A neutral Co-on-Hf antisite (8-fold site) in Hf3RhCo2 (P4/mmm, tetragonal) (24 atoms per supercell) was studied in TM, where its density of states within about 0.4 eV of the Fermi level equals 0.688 states/eV per atom, its spin polarisation near the Fermi level equals 22.23 %, its net spin moment of the cell equals 11.66 μB and its largest spin moment on one atom equals 2.079 μB. Within GGA-PBEsol, Te substituting for Se in MgZn3Se4 (P-43m) (1 in 16) is found to have a calculated widest gap near the Fermi level of 1.388 eV and a calculated gap between filled and empty levels of 1.388 eV. Within r²SCAN, the (010) surface of InAlTe3 (P21/c) (16.2 Å film) (remark: doubtful: the cells may differ in a second way, such as a distortion that only some of them made, so their differences needn't come from the stated change) is found to have a calculated smallest direct gap of 1.167 eV. Within SOGGA, Ti2WMn3 (P4/mmm, tetragonal) is found to have a density of states within about 0.4 eV of the Fermi level of 0.689 states/eV per atom, a spin polarisation near the Fermi level of -21.83 % and a largest spin moment on one atom of 0.733 μB.